{"formula": "W(001)/orthorhombic Hf₀.₅Zr₀.₅O₂/W(001) stack with 6.0 extra O atoms per nm²", "case": "O atom (bonded to 3 W at 2.08 to 2.29 Å and 1 Zr at 2.22 Å; 1.4 Å from the defect's centre; 0.3 Å outside the electrode's outer plane that the polarization points towards) at a W vacancy (in the electrode's outer plane that the polarization points towards) in a stack", "xc": "r2SCAN ΔSCF", "remark": "atoms' shifts narrowly missed their lab check; one small model of the interface; the stack has a lower, rebuilt form; includes a wider rearrangement of the stack; atoms move off their sites; the shift's zero is unsure by a few tenths of an eV", "O 1s core-level shift vs. the average line 3–5.5 Å from the metal in pristine orthorhombic Hf₀.₅Zr₀.₅O₂ [eV]": -0.34}
{"formula": "α-gallium mononitride", "case": "Mg substitutional on Ga complexed with a F substitutional on N, charge 0, spin 1/2, about C1 symmetry, nucleus: N with 4 Ga at 1.94 to 1.96 Å, 1.96 Å from the atom with the most spin", "xc": "DD-PBE0 on HSE06 geometries", "remark": "this charge is never the stable one", "isotropic hyperfine parameter A_iso of ¹⁴N [MHz]": 26.2, "¹⁴N anisotropic hyperfine constant b (A∥ = a + 2b) [MHz]": 2.88, "¹⁴N nuclear quadrupole coupling constant [MHz]": -0.09, "site spin magnetisation (Voronoi-cell integration) [electrons]": 0.064}
{"formula": "beryllium-doped silicon (Fd-3m) with a substitutional dopant concentration of 7.7×10²⁰ cm⁻³ (1.56 at.%)", "case": "regularly spaced neutral dopants, constrained to the pristine r2SCAN cell, no SO coupling", "xc": "LAK on r2SCAN geometries", "remark": "the same calculation in HSE06 missed its lab check", "rigid-band m*_opt of the dopant-free host at matched hole concentration [m_e]": 0.409, "unscreened plasma energy Ep for an equal density of holes in the frozen band structure of the undoped crystal [eV]": 2.29}
{"formula": "clean TaC(100) surface", "case": "etch step ClF3(g) → Cl (on 1 Ta) + 3 F (each on 1 Ta) (ClF3 breaking its Cl-F bond), simulation cell with a 1.29 nm² cross-section parallel to the surface", "xc": "r2SCAN+rVV10", "remark": "not checked against measurements; no saddle was found", "transition-state energy relative to the initial state of the path [eV]": 0.00}
{"formula": "AlH(CH₃)₂(ads) → Al(CH₃)₂(ads) + H(ads) on iPr-dad-precovered (1.2 nm⁻²) Al/Ni-terminated NiAl(110)", "case": "1.64 nm² cell, iPr-dad: 1,4-diisopropyl-1,4-diazabutadiene", "xc": "r2SCAN+rVV10//rev-vdW-DF2", "remark": "the same calculation in rev-vdW-DF2 missed its lab check on clean surfaces' barriers", "activation barrier relative to the adsorbed reactant [eV]": 0.00, "transition-state energy relative to the separately adsorbed products [eV]": 0.23, "transition-state level on the energy profile, with the gas-phase reactant as zero [eV]": -2.12}
{"formula": "diamond cubic Si", "sg": "Fd-3m", "case": "Sn on Si's site next to interstitial Cu, net spin 0 μB at charge +1 and 1 μB at charge 0", "xc": "DFT-HSE06", "remark": "depends on the cell's size", "(0/+) CTL above the VBM [eV]": 1.07, "donor ionization energy (0/+) [eV]": 0.08}
{"formula": "reaction Ti(CH3)Cl3* + Si* → Ti(CH3)Cl2* + SiCl* on Si/Ti-terminated C54-TiSi2(131) (axes a < b < c)", "xc": "RPBE//rev-vdW-DF2", "remark": "this method puts whole depositions too far uphill", "reaction energy E_rxn, non-interacting separate adsorbates [eV]": -0.28}
{"formula": "amorphous SiO₂ surface with Si-CH₃ species at an areal density of 4.1 nm⁻²", "case": "surface O atom (bonded to Si, and to Hf of the adsorbate; 1.0 Å below the adsorbate-free surface's top heavy atom) beside reacted Hf(OiPr)4 (split into C9H21HfO3 (on O) and C3H7O (on Si)), θ = 0.34 nm⁻²", "xc": "r2SCAN on r2SCAN+rVV10 geometries", "remark": "one small patch, and a learned potential made the glass; other products may be lower", "ground-state partial charge on O from Bader analysis [e]": -1.49, "QTAIM charge of O in the presence of the core hole, including the hole's charge [e]": -0.83}
{"formula": "gas-phase proton-transfer reaction TaBr₄F + HF → TaBr₃F₂ + HBr", "xc": "ωB97X-D3(BJ)", "length of the reacting Ta–Br bond in the first reactant [angstrom]": 2.41, "Ta–Br Mayer bond order in the first reactant (reacting bond)": 1.21, "Hirshfeld charge of Ta in the first reactant [e]": 0.56, "H–F bond length (reacting bond, second reactant) [angstrom]": 0.93, "Mayer bond order of the reacting H-F bond in the second reactant": 0.97}
{"formula": "SiBr₃I(ads) → SiBr₃(ads) + I(ads) on tetragonal MoSi₂(110) (Mo/Si termination)", "xc": "rev-vdW-DF2", "remark": "the barrier may be too low, as DFT didn't follow the whole path", "stretched Si-I bond length in the TS geometry (bond breaking) [angstrom]": 3.91, "rigid-slab imaginary frequency at the first-order saddle point, given as a positive number [cm⁻¹]": 26, "net QTAIM charge on the adsorbate in the transition state [e]": -0.81, "change in forward activation energy on including zero-point energy [eV]": 0.00}
{"formula": "initially bare Si-Co-Si-trilayer-terminated CoSi₂(111) after adsorption of 8.2 S per nm²", "case": "simulation cell with a 1.10 nm² cross-section parallel to the surface", "xc": "r2SCAN+rVV10", "remark": "a rebuilt layer, which a real surface needn't reach", "average Bader charge, before surface modification, on surface Si atoms that receive 1 added S [e]": 0.41, "mean Bader charge of surface Si bonded to 1 added S, after modification [e]": 0.92, "average initial length of the Si–Co back bonds left unbroken by the modification, for surface Si atoms that bond to 1 added S [angstrom]": 2.264, "final mean length of surviving Si–Co back bonds at surface Si coordinated by 1 added S [angstrom]": 2.319}
{"formula": "fluorinated (1̄11) facet of m-HfO₂ (θ_F = 18.3 nm⁻²)", "case": "surface O atom (bonded to 3 Hf, and to O of the adsorbate; 3.1 Å below the adsorbate-free surface's top heavy atom) beside adsorbed atomic O, θ = 0.76 nm⁻²", "xc": "HSE06 ΔSCF on r2SCAN+rVV10 geometries", "remark": "its lab check passed, but had no case like this; the surface is metastable, as it has a lower form; a bond of the surface opens; less sure, as electrons probably drifted into a level that the hole pulls down", "O 1s binding energy (referenced to the vacuum level of the adsorbate-free surface, calibrated to one measured line) [eV]": 540.97, "O 1s chemical shift referenced to the substrate's own O 1s line [eV]": 3.03}
{"formula": "amorphous phase of In-Ga-Zn-O with 1:3:6 cation stoichiometry", "case": "O atom (bonded to 1 In, 1 Ga and 2 Zn; 3.90 Å from the defect) at interstitial H (charge +1; as a hydroxyl; nearest metals Zn at 2.5 Å, Zn at 2.5 Å, Zn at 2.6 Å, Ga at 3.1 Å and In at 3.6 Å)", "xc": "HSE06 on r2SCAN geometries", "remark": "such values missed their lab check; a learned potential made the glass; includes a lasting rearrangement of the glass", "¹⁷O quadrupole coupling C_Q (eQV_zz/h) [MHz]": 2.60}
{"formula": "ordered In₀.₅Al₀.₅P", "sg": "#115", "case": "Pd interstitial", "xc": "G0W0 from r2SCAN + r2SCAN relaxation energies", "remark": "a lower state may be missing; less sure for a partly filled d or f shell; not converged with the cell's size; not checked against measurements", "(0/+) CTL above the VBM [eV]": 0.20}
{"formula": "reaction Al(C2H5)2(EtCp)* → Al(C2H5)2* + (EtCp)* on Al/Co-terminated CoAl(110)", "xc": "rev-vdW-DF2", "remark": "this method missed its lab check; an adsorbate's ring lies on the surface, and has nearly left its metal", "activation barrier relative to the adsorbed reactant [eV]": 0.60}
{"formula": "AlRu", "sg": "Pm-3m", "case": "F-O pair (F off-centre on a vacant Ru site and interstitial O), CsCl type structure, 108-site supercell, 2.90 Å apart, sharing no host neighbours, F beside 2 Al, O beside 2 Al", "xc": "DFT-r2SCAN", "remark": "not checked against measurements; may include binding to the vacancy beside F", "binding energy Eb (positive values indicate an attractive interaction) [eV]": 1.175}